Calculated properties

Task: estimate the r2SCAN+rVV10 result for BeCrCsSe3 (Cmcm, No. 63).
Answer: electron effective mass m* 0.97 mₑ

Task: estimate the DFT-r2SCAN result for B4Ir3Ru2Y2 (Fmmm, No. 69) (remark: metallic, and in good metals electrons carry most of the heat).
Answer: Pugh's ratio B/G 2.06, vl 5.74 km/s, speed of sound (transverse waves) 3.11 km/s, average sound velocity 3.47 km/s, Debye temperature θD 432 K and minimum phonon thermal conductivity 1.2 W/mK